Computed values

* homogeneous gas-phase protolytic reaction between SiHCl3 and CH3SH producing SiHCl2SCH3 and HCl: r²SCAN-D4//ωB97X-D3(BJ) (remark: the same calculation in ωB97M-V missed its lab check on activation energies) activation enthalpy at 298 K relative to the separated reactants on the singlet surface 93.5 kJ/mol
* HfO2(-111) (monoclinic, hydroxylated, 2.3 terminal OH nm⁻² + 2.3 bridging OH nm⁻²), C atom (in C4H12NSi; bonded to 2 H, N and C; one of 2 alike) of the adsorbed product of the step O-H* + SiH2(NEt2)2 → O-SiH2(NEt2)* + HNEt2, coverage 0.76 per nm²: PBEsol ΔSCF on r²SCAN+rVV10 geometries (remark: its lab check passed, but had no case like this; the product may have lower forms) BE(C 1s) relative to E_vac of the surface prior to adsorption (single-line experimental calibration) 290.40 eV
* SiC (P63mc), Ta on Si's site at the Si core of the Frank partial of vacancy type, 4H polytype, Burgers vector 1/4[0001], line along ⟨11-20⟩, fault plane (0001), lowest core structure found, one defect per 12.3 Å of line: HSE06 on r²SCAN geometries (remark: the same calculation in r2SCAN missed its lab check in Si) defect–dislocation interaction energy at defect charge q = +1, with attraction counted as positive 1.25 eV, defect–dislocation interaction energy at defect charge q = 0, with attraction counted as positive 1.80 eV
* amorphous InGaZnO4 with a surface OH density of 6.9 nm⁻², adsorbed product of the step O-H* + O-MoF5* → (O)2MoF4* + HF (earlier: MoF6 binds at O-H and loses F as HF), coverage 0.86 per nm²: r²SCAN on r²SCAN+rVV10 geometries (remark: one small patch, and a learned potential made the glass; the surface is metastable, as it has a lower form; the product may have lower forms) E_vac(with adsorbate) − E_vac(without adsorbate) 0.59 eV
* one Si atom on free-standing pristine monolayer 1H-WS2, at a site where it displaces an atom of the sheet: r²SCAN+rVV10 (remark: bonds of the sheet break open) distance d from the membrane midplane 1.77 angstrom, lateral distance from the defect center 1.83 angstrom, d_min(guest Si–sheet S) 1.97 angstrom, d_min(guest Si–sheet W) 2.56 angstrom
* amorphous In-Ga oxide (In:Ga = 2:1), nearest metal to an H on metal at an O vacancy holding one H (charge -1; with two electrons trapped on metals): HSE06 on r²SCAN geometries (remark: such values missed their lab check, which had only other elements; a learned potential made the glass; most sites may ionize in a larger cell; some sites include a lasting rearrangement of the glass; most sites are probably less stable than at charge +1) unsigned ¹¹⁵In QCC (C_Q), avg. of 8 In sites 245 MHz, minimum magnitude of the ¹¹⁵In quadrupolar coupling constant C_Q over 8 In sites 82 MHz, largest absolute ¹¹⁵In quadrupole coupling constant C_Q among 8 sites where the atom is In 459 MHz, 1σ spread in the magnitude of C_Q(¹¹⁵In) across 8 In sites 106 MHz
* TaTiN2 (I41/amd), one excess Au atom, an ordered alloy, having taken the site of one N, which it pushed off: r²SCAN Bader charge on Au -1.04 e, atomic magnetic moment of gold 0 μB, relaxation volume ΔV_rel 28.8 Å3, nearest Au–Ti separation 2.42 angstrom, nearest Au–Ta separation 2.49 angstrom, nearest Au–N separation 2.63 angstrom
* ordered In0.25Al0.75As (P-43m), Fe interstitial (Fe_i), an ordered alloy: DD-RSH-CAM (remark: a lower state may be missing; this method missed its lab check on levels) photoluminescence linewidth at 300 K for recombination of a valence-band hole with the defect in charge state +1 0.34 eV
* amorphous phase of In-Ga-Zn-O with 2:1:3 cation stoichiometry, O atom (bonded to 2 In, 1 Ga and 1 Zn; 2.76 Å from the defect) at an O vacancy (charge 0; the missing O was bonded to 2 In and 2 Zn; nearest metals In at 1.6 Å, Zn at 1.8 Å, In at 2.3 Å, Zn at 2.5 Å and Zn at 3.4 Å): HSE06 on r²SCAN geometries (remark: such values missed their lab check; a learned potential made the glass) ¹⁷O quadrupole coupling C_Q (eQV_zz/h) -2.49 MHz
* β-Si3N4(0001) with NH2 and NH coverages of 6.0 and 6.0 nm⁻², band of the symmetric N-H stretch of NH2 bonded to Si (one mode per cell) at the reacting site before the step N-HfCl3* + N2H4 → N-HfCl2(NHNH2)* + HCl (earlier: HfCl4 binds at N-H and loses Cl as HCl), 1.5 nm² cell: rev-vdW-DF2 average length of the stretching bonds 1.018 angstrom
* amorphous In-Ga oxide (In:Ga = 3:1), O atom (bonded to 3 In; 2.53 Å from the defect) at an O vacancy holding one H (charge +1; as H on metal; the missing O was bonded to 3 In and 1 Ga; nearest metals In at 2.1 Å, Ga at 2.2 Å, In at 2.2 Å, In at 2.5 Å and In at 3.4 Å): r²SCAN (remark: not checked against measurements; a learned potential made the glass; without the cell's charged background, about 0.2 eV higher per unit of positive charge; with the core hole its sign may differ) ΔEB(O 1s, initial state) with respect to the pristine-film O average -0.15 eV, ΔEB(O 1s, initial state) with respect to the same site in the defect-free cell 0.31 eV
* ordered Hf0.5Zr0.5O2 (Pc), Ag atom occupying a Hf lattice site (Ag_Hf), polar orthorhombic phase, Hf and Zr in alternate (001) planes, charge -2, spin 1/2, about C1 symmetry, nucleus: O with 1 Hf at 2.01 Å, 1 Zr at 2.10 Å and 1 Ag at 2.16 Å, 2.16 Å from the atom with the most spin: PBEsol on HSE06 geometries a_iso(¹⁷O) -44.4 MHz, uniaxial hyperfine constant b of the oxygen-17 nucleus (A∥ = a + 2b) -20.3 MHz, nuclear quadrupole coupling constant of ¹⁷O -3.33 MHz, net spin within the atom's Voronoi cell 0.131 electrons
* clean Ni(111), ordered monolayer of the phosphonic acid C18H39O3P (R-PO(OH)2 → RPO3H* + ½ H2, R = octadecyl): optB88-vdW on rev-vdW-DF2 geometries (remark: not checked against measurements; a small difference, which magnifies errors) incremental reaction energy per added molecule (3.21 → 3.85 nm⁻², negative if exothermic) -3.2 eV, incremental reaction energy per added molecule (3.85 → 4.81 nm⁻², negative if exothermic) -3.8 eV
* GaAlSb2 (P-4m2), Zr on Ga's site, an ordered alloy: r²SCAN+rVV10 shortest Zr–Sb separation, defect charge +1 2.81 angstrom, zirconium displacement from the lattice site in the +1 charge state 0.09 angstrom, shortest Zr–Sb separation, defect charge 0 2.82 angstrom, zirconium displacement from the lattice site in the 0 charge state 0.03 angstrom
* baddeleyite (zirconium dioxide), Ba atom occupying a Zr lattice site (Ba_Zr), net spin 2 μB at charge +2 and 1 μB at charge +1: DD-r²SCAN (remark: the same atoms are lower as another defect; the host also self-traps holes; from an extrapolated curve; such barriers missed their lab check, and real ones can be far lower) Eb,p (classical, CC diagram, q = +1 before capture) 0.02 eV, Marcus activation energy for hole capture by the defect in charge state +1 0.03 eV
* bilayer of GaSe-type GaInSe2 (Se-In-Ga-Se from the bottom) on GaSe-type GaInSe2 (Se-Ga-In-Se from the bottom) in AbbA BccB stacking, sites lettered from the bottom, anions in capitals: HSE06 on r²SCAN+rVV10 geometries (remark: not checked against measurements) calculated energy band gap 1.93 eV
* Ru(CH3C(CH)C(CH2)CH3) adsorbed on Ru/Si-terminated CsCl-type RuSi(110) precovered with 14.4 Si per nm², 0.97 nm² cell: RPBE//rev-vdW-DF2 (remark: the same calculation in rev-vdW-DF2 missed its lab check on clean surfaces; the surface itself rearranges; an adsorbed state may be short-lived) formation energy, ΔE_form, using solid Ru, CH4 gas and H2 gas as references 6.12 eV
* freestanding ZrO2 membrane with (111) faces and 6 cation layers, derived from the polar oIII polymorph (Pca2_1), polar axis c, with 1 × (OH⁻ added on the positive face and H⁺ added on the negative face), doped with 2 La for Zr and 1 O vacancy per 46 Å² cell, dopants in the middle layers: PBEsol on r²SCAN+rVV10 geometries (remark: not checked against measurements; the doped film is only metastable; sensitive to the arrangement of H; its sign can depend on which middle layer the dopants took) change in E_vac(positive polar face) − E_vac(negative polar face) due to doping 0.28 eV
* reaction Ni(dmap)2* → Ni(dmap)* + dmap* on Ni/Si-terminated NiSi(111) precovered with 3.9 CH3 per nm², 1.54 nm² cell, dmap: 1-dimethylamino-2-propoxide: harmonic transition-state theory on rev-vdW-DF2 (remark: this method missed its lab check on clean surfaces' barriers; the barrier may be far too high, as the path may not begin at the reactant's lowest pose; the saddle has no imaginary mode on a rigid slab; the layer rearranges into a higher form than its reference, and a lower one may exist; DFT didn't follow the whole path; may be too fast, as any rise to the separated fragments isn't counted) log₁₀ of the reaction probability per gas-surface collision at 300 °C, without blocking by the layer -2.2
* phosphosilicate glass with one P to eight Si (modelled as Si32P4O74), reaction P-O + H2S → P-SH + H-O of one molecule with one P-O bond, at one 1.55 Å bond picked as typical, with the attacked P bonded to 4 O, and the leaving O to 1 P and 1 Si at an angle of 152° to the bond: r²SCAN+rVV10 (remark: this method missed its lab check on reaction energies; the glass is a bond-switching model) reaction Gibbs energy at 25 °C and 1 bar partial pressure of each gas 1.32 eV, reaction Gibbs energy at 400 °C and 1 bar partial pressure of each gas 1.96 eV, reaction Gibbs energy at 900 °C and 1 bar partial pressure of each gas 2.76 eV
* 3C-gallium phosphide, pair made of a N atom occupying a P lattice site and an O atom occupying a P lattice site (N_P–O_P), charge -1, C1 symmetry: HSE06 at r²SCAN's lattice (remark: the cell may be too small) ⟨d(O–Ga)⟩ (defect O, 2 neighbors, 64-site cell, 1 k-point) 1.931 angstrom, ⟨d(N–Ga)⟩ (defect N, 4 neighbors, 64-site cell, 1 k-point) 2.043 angstrom
* zircon-type hafnium silicate, pair made of a N atom occupying an O lattice site and a Ti atom occupying a Hf lattice site (N_O–Ti_Hf), charge 0, spin 1/2, about Cs symmetry, nucleus: O with 1 Si at 1.63 Å and 2 Hf at 2.11 to 2.28 Å, 2.86 Å from the atom with the most spin, mean of 2 alike: r²SCAN on HSE06 geometries (remark: the sign means little, as η is near 1) nuclear quadrupole coupling constant of ¹⁷O 2.53 MHz
* Ti2CN (I41/amd), Ti-vacancy-assisted migration of Ti-site Re, an ordered alloy: PBEsol on r²SCAN geometries (remark: not checked against measurements; activation energies built on it missed their lab check) diffusion barrier along [100] 4.60 eV, Em (3D), upper bound 5.10 eV, highest transition-state energy among the impurity hops, referenced to the ground-state impurity–vacancy complex 4.50 eV
* gaseous GeCl4(py), name: tetrachloro(pyridine)germanium: G0W0@ωB97X-D3(BJ)//ωB97X-D3(BJ) (remark: not checked against measurements) ionization energy of occupied level 19, counted from the highest, degenerate levels grouped 21.4 eV, ionization energy of occupied level 20, counted from the highest, degenerate levels grouped 24.1 eV, ionization energy of occupied level 21, counted from the highest, degenerate levels grouped 25.0 eV, ionization energy of occupied level 22, counted from the highest, degenerate levels grouped 25.0 eV, ionization energy of occupied level 23, counted from the highest, degenerate levels grouped 25.1 eV, ionization energy of occupied level 24, counted from the highest, degenerate levels grouped 26.0 eV
* aqueous cleavage of the Si-B bond of SiH2(OH)-BH3⁻ (a cluster model of boron-doped silicon) by F⁻ with NH4⁺, 3 further explicit waters, etchant at 1 mol/L, its parts already together, direct path with no adduct: ωB97M-V/SMD//B3LYP-D4 (remark: this method missed its lab check; the change with temperature is unreliable) ΔG‡ at 80 °C (maximum rise in G from the reactants or any prior minimum) 136.0 kJ/mol, per-bond log10 TST rate (rate in s⁻¹) for 1 M preassociated etchant at T = 80 °C -7.3
* the aqueous conversion of [Cu(C2H4NO2)3]⁻ (distorted square pyramidal, doublet, ligand bound by 3 amine N and 2 carboxyl O) to [Cu(C2H4NO2)3(H2O)]⁻ (square pyramidal, doublet, ligand bound by 3 amine N and 1 carboxyl O), balanced by liquid water; ligand, in any protonation state: glycinate: LC-ωPBE-D3(BJ)/SMD//B3LYP-D4 with no outer waters (remark: not checked against measurements) Gibbs energy change under standard-state conditions at 25 °C 23.6 kJ/mol
* cubic Y2O3 (Ia-3), Ca on Y's site next to Ge on Y's site, charge +2, spin 1, on the Y site with 6 O at a mean 2.28 Å and the Y site with 6 O at a mean 2.28 Å, about C1 symmetry, nucleus: O with 4 Y at 2.20 to 2.36 Å, 2.76 Å from the atom with the most spin: r²SCAN on HSE06 geometries (remark: in a test radical the isotropic part was over 25% off the all-electron value) a_iso(¹⁷O) -9.08 MHz, uniaxial hyperfine constant b of the oxygen-17 nucleus (A∥ = a + 2b) -7.68 MHz
* amorphous phase of In-Ga-Zn-O with 1:3:6 cation stoichiometry, O atom (bonded to 1 Ga and 2 Zn; 1.96 Å from the defect) at interstitial H (charge -1; as a hydroxyl; nearest metals Zn at 2.2 Å, Zn at 2.4 Å, Ga at 2.4 Å, Zn at 2.7 Å and Zn at 2.8 Å): HSE06 on r²SCAN geometries (remark: such values missed their lab check; a learned potential made the glass; metals trap two of the electrons, and in HSE06 such forms are almost never as stable as charge +1; includes a lasting rearrangement of the glass) ¹⁷O quadrupole coupling C_Q (eQV_zz/h) -3.77 MHz
* alpha-aluminum oxide, S atom occupying an O lattice site (S_O), charge +4, S relaxed off the site, like an interstitial beside a vacancy, no free-carrier scattering, 1e20 defects/cm³: HSE06 (partly with r²SCAN force constants) + T-matrix and Boltzmann transport (remark: the same calculation in r2SCAN missed its lab check on dopants that give free carriers; the defect's scattering is probably a little low) in-plane (⊥ c) lattice thermal conductivity at 300 K 22.9 W m⁻¹ K⁻¹, lattice thermal conductivity along the c axis at 300 K 23.5 W m⁻¹ K⁻¹
* interstitial H near the interface of amorphous HfO2 on monolayer WS2, 0.4 Å into the monolayer WS2 from interface 2, bonded to 1 O at charge +1, bonded to 1 Hf at charge -1: HSE06+D3(BJ) (remark: one site in one model; one charge is only metastable; this method missed its lab check; includes rebonding) vertical transition level εv(0 → +1) above the monolayer WS2 valence band maximum 0.65 eV, relaxation energy after the vertical transition from charge 0 to +1 3.53 eV, total mass-weighted displacement, +1/0 8.1 amu^½ Å
* interstitial O near SiO2-covered polar faces of Al0.25Ga0.75N, 0.5 Å into the amorphous SiO2 from interface 2, the N face, (000-1), of Al0.25Ga0.75N against SiO2, bonded to 2 Si at charge 0, bonded to 1 Ga + 1 Si at charge -2: HSE06 (remark: one site in one model; the defect moves or rebonds away from this site; not converged with the cell's size; an unsure charge correction; its depth differs with its charge; this method missed its lab check) 0/-2 trap level above the Al0.25Ga0.75N valence band edge 2.61 eV, E_CBM(Al0.25Ga0.75N) − ε(0/-2) 1.11 eV, 0/-2 CTL referenced to the VBM of amorphous SiO2 3.46 eV, trap depth below the conduction band of amorphous SiO2, 0/-2 transition 4.01 eV
* intergranular manganese diffusion along the Σ3(112)[1-10] symmetrical tilt boundary in fcc copper: r²SCAN (remark: this method missed its lab check) activation energy for diffusion along [1-10] (including any defect formation energy) 1.34 eV, activation energy for diffusion along [11-1] (including any defect formation energy) 1.62 eV, activation energy in the easiest direction minus the bulk value -0.55 eV, Qgb − Qv + E_seg (minimum over directions, E_seg < 0 for segregation) -0.70 eV